First-principles data

vdW-DF2 predicts that BaGeTeO6 (P-6c2) has a second-order elastic constant C33 of 109.7 GPa, a second-order elastic constant C44 of 31.11 GPa, a VRH Poisson's ratio of 0.297, a longitudinal sound velocity vl (polycrystalline) of 5.263 km s⁻¹, a transverse elastic wave velocity in the polycrystal of 2.828 km s⁻¹ and an elastic Debye temperature θD of 374.6 K.
PBEsol gives ZnPd₅V (P4/mmm, #123) a second-order elastic constant C33 of 195.5 GPa, a second-order elastic constant C44 of 101.3 GPa, a VRH Poisson's ratio of 0.315, a longitudinal sound velocity vl (polycrystalline) of 5.090 km s⁻¹, a transverse elastic wave velocity in the polycrystal of 2.643 km s⁻¹ and an elastic Debye temperature θD of 358.3 K.
vdW-DF3-opt2 gives Rb₂SeF₄Br₂ (I4/mmm, #139) a second-order elastic constant C33 of 32.84 GPa, a second-order elastic constant C44 of 1.30 GPa, a VRH Poisson's ratio of 0.404, a longitudinal sound velocity vl (polycrystalline) of 2.542 km s⁻¹, a transverse elastic wave velocity in the polycrystal of 1.021 km s⁻¹ and an elastic Debye temperature θD of 117.1 K.
PBEsol gives Pd₃YP (I4mm, #107) a second-order elastic constant C33 of 240.3 GPa, a second-order elastic constant C44 of 53.81 GPa, an unscreened plasma energy averaged over polarisation directions of 3.998 eV, an intraband plasma frequency ωp (E ∥ ab) of 3.943 eV, an unscreened plasma frequency along c of 4.105 eV and a ρ0λ averaged over transport directions of 13.95 10⁻¹⁶ Ω m².
PBEsol predicts that InBa₃O₄F (I4/mcm, #140) has a second-order elastic constant C33 of 143.1 GPa, a second-order elastic constant C44 of 33.04 GPa, a VRH Poisson's ratio of 0.306, a longitudinal sound velocity vl (polycrystalline) of 4.340 km s⁻¹, a transverse elastic wave velocity in the polycrystal of 2.295 km s⁻¹ and an elastic Debye temperature θD of 293.5 K.
WC gives KLiTe (P-6m2) a second-order elastic constant C33 of 29.02 GPa, a second-order elastic constant C44 of 9.00 GPa, a VRH Poisson's ratio of 0.230, a longitudinal sound velocity vl (polycrystalline) of 3.404 km s⁻¹, a transverse elastic wave velocity in the polycrystal of 2.016 km s⁻¹ and an elastic Debye temperature θD of 210.9 K.
PBEsol gives Co2CdGe2 (P-3m1) a second-order elastic constant C33 of 334.1 GPa, a second-order elastic constant C44 of 31.92 GPa, a VRH Poisson's ratio of 0.368, a longitudinal sound velocity vl (polycrystalline) of 4.619 km s⁻¹, a transverse elastic wave velocity in the polycrystal of 2.111 km s⁻¹ and an elastic Debye temperature θD of 289.5 K.
PBEsol predicts that Al2BiSe (R-3m) has a second-order elastic constant C33 of 83.42 GPa, a second-order elastic constant C44 of 35.74 GPa, a VRH Poisson's ratio of 0.329, a longitudinal sound velocity vl (polycrystalline) of 3.891 km s⁻¹, a transverse elastic wave velocity in the polycrystal of 1.964 km s⁻¹ and an elastic Debye temperature θD of 232.3 K.